First-principles data

r²SCAN predicts that Ti₂FeCo₆Ge₃ (Immm) has an atomic volume of 12.0 A^3/atom.